Simulation summary

barium aluminum tantalate (Fm-3m), constrained to the Sr2AlTaO6 lattice
functional: r²SCAN
static ε_r: 17.3

K4IClBr2 (I-4), biaxially strained by +2.25% in the (001) plane, cell otherwise fixed
functional: GGA-PBEsol
static ε_r: 3.8

magnesium hexafluorotitanate (C2/m)
functional: GGA-PBEsol
static ε_r: 6.3

InB3N4 (P-43m)
functional: GGA-PBEsol
static ε_r: 13.2

KTaO3 (Pm-3m)
functional: GGA-PBEsol
remark: doubtful: two programs disagree under PBEsol
static ε_r: 222.9
expt.: static permittivity 238 (single crystal, 297 K, at 3 GHz)

strontium hexafluorogermanate (Fm-3m), ε_biax = +2.4% in the (111) plane
functional: GGA-PBEsol
static ε_r: 4.7

Sc2BaSnO6 (R3)
functional: r²SCAN
static ε_r: 15.9

Cs3H2F (Immm)
functional: GGA-PBEsol
static ε_r: 10.3